Relaxed structures from a DFT study of the gas-phase ligand exchange PtCl2(CO)2 + Al(N(CH3)2)3 → Pt(N(CH3)2)Cl(CO)2 + Al(N(CH3)2)2Cl

They can include metastable forms and fragments. Learned potentials proposed many of the starting structures.

The products' complex (1 Al, 8 C, 2 Cl, 18 H, 3 N, 2 O and 1 Pt atoms, singlet), relaxed in ωB97X-D3(BJ):
35
pbc="F F F"
Pt -0.226 -1.699 -1.095
C 0.08 -2.839 -2.583
O 0.3 -3.532 -3.449
C -2.089 -2.302 -0.929
O -3.061 -2.878 -0.943
Cl -3.535 0.178 0.061
Cl -0.916 1.212 -2.109
Al -1.555 1.006 -0.062
C -2.099 2.734 2.138
H -1.442 2.713 3.034
H -2.593 3.725 2.127
H -2.887 1.978 2.281
N -1.367 2.487 0.915
C -0.361 3.493 0.656
H 0.422 3.522 1.444
H -0.803 4.508 0.604
H 0.14 3.306 -0.307
C 2.596 -2.289 -0.708
H 2.679 -3.173 -1.38
H 2.247 -2.647 0.274
H 3.62 -1.893 -0.573
N 1.732 -1.235 -1.208
C 2.203 -0.715 -2.479
H 2.311 -1.482 -3.279
H 3.203 -0.265 -2.337
H 1.53 0.075 -2.841
C 0.866 0.241 0.979
H 1.268 0.834 0.151
H 0.638 0.907 1.826
H 1.632 -0.487 1.277
N -0.386 -0.434 0.568
C -0.929 -1.134 1.75
H -1.082 -0.415 2.573
H -1.902 -1.588 1.525
H -0.233 -1.914 2.099
